DFT results

1. Ni(CH2CHCH2)Cp adsorbed on Si-terminated NiSi2(111) precovered with 5.2 I per nm², A = 1.15 nm²: RPBE//rev-vdW-DF2 (remark: the same calculation in rev-vdW-DF2 missed its lab check on clean surfaces; it binds differently on the clean surface) E_ads − E_ads(clean surface), positive if weaker 0.85 eV
2. Mo(cyclo[C(CHCH3)CHCHCHCHCH])(PhEt) adsorbed on Mo(110) precovered with 9.1 O per nm², 1.75 nm² cell, PhEt: ethylbenzene: rev-vdW-DF2 (remark: this method missed its lab check on clean surfaces; it binds differently on the clean surface) E_ads − E_ads(clean surface), positive if weaker 2.08 eV
3. Ru(Me-amd)2(CO)2 adsorbed on Ru(0001) precovered with 12.6 Si per nm², 1.59 nm² cell, Me-amd: N,N'-dimethylacetamidinate: optB88-vdW//rev-vdW-DF2 (remark: the same calculation in rev-vdW-DF2 missed its lab check on clean surfaces; the surface itself rearranges; an adsorbed state may be short-lived; the layer has a lower arrangement that the search missed; the search may have missed a lower arrangement of the layer; it binds differently on the clean surface) E_ads − E_ads(clean surface), positive if weaker 2.37 eV
4. atomic H adsorbed on Co/Si-terminated CoSi(100) precovered with 3.8 CO per nm², A = 1.56 nm²: optB88-vdW//rev-vdW-DF2 (remark: the same calculation in rev-vdW-DF2 missed its lab check on clean surfaces; the clean surface's cell may differ in width) E_ads − E_ads(clean surface), positive if weaker 0.02 eV
5. Al(CH3CH(CH2)CH3)3 adsorbed on Al-terminated θ-CuAl2(001) precovered with 1.6 acac per nm², 1.83 nm² cell, acac: acetylacetonate: rev-vdW-DF2 (remark: this method missed its lab check on clean surfaces; an adsorbed state may be short-lived) E_ads − E_ads(clean surface), positive if weaker 0.37 eV
6. Ir(EtCp)(cod) adsorbed on Al/Ir-terminated IrAl(110) precovered with 4.5 Al per nm², 1.79 nm² cell, cod: 1,5-cyclooctadiene: optB88-vdW//rev-vdW-DF2 (remark: the same calculation in rev-vdW-DF2 missed its lab check on clean surfaces; it binds differently on the clean surface) E_ads − E_ads(clean surface), positive if weaker -1.88 eV
7. TiI4 adsorbate on the silicon-terminated (111) face of C54-structured TiSi2 already covered by 8.8 additional silicon atoms per square nanometer, A = 1.36 nm²: RPBE//rev-vdW-DF2 (remark: the same calculation in rev-vdW-DF2 missed its lab check on clean surfaces; an adsorbed state may be short-lived) E_ads − E_ads(clean surface), positive if weaker 0.28 eV
8. Al(CH3CH(CH2)CH3)3 adsorbed on Al/Ni-terminated NiAl(110) precovered with 3.0 (Cp) per nm², A = 1.64 nm²: rev-vdW-DF2 (remark: this method missed its lab check on clean surfaces; it may split as it lands; an adsorbed state may be short-lived; it binds differently on the clean surface) E_ads − E_ads(clean surface), positive if weaker 0.18 eV